First-principles data

When AlB2-type CaGa2(10-11) surface (P6/mmm, No. 191) is calculated with r2SCAN meta-GGA, the work function φ is 2.8 eV.